Computed values

compound, symmetry, method, remark, formation energy from the elements [eV per atom]
BaCu3, R-3m, r2SCAN+SOC, -, 0.0
V2Se5, #15, PET-OMat-S (machine-learned potential), -, -0.4
InAlB2P4, #25, r2SCAN+D3(BJ), doubtful: it includes the strain energy of another functional's geometry, -0.2
PtCd, #129, WC, doubtful: it includes the strain energy of another functional's geometry, -0.1
SrRh3Zn2, #191, rMS-RPBEl, doubtful: it includes the strain energy of another functional's geometry, -0.3
TiTe3, #11, PET-MAD-S 1.6 (machine-learned potential), doubtful: it includes the strain energy of another functional's geometry, -0.6
TaMo2Cu6Al3, #65, DFT-HSE06, -, 0.0
LuZr3, #123, r2SCAN-L, doubtful: it includes the strain energy of another functional's geometry, 0.1
Cd4SSe2Te, #121, WC, doubtful: it includes the strain energy of another functional's geometry, -0.5
Au2ZnSiS2Te2, #5, vdW-DF-C09, -, -0.1
BaCaMg4Sb2Bi2, Cm, DFT-PBEsol, -, -0.7
BiSb7, #160, DFT-HSE06, -, 0.0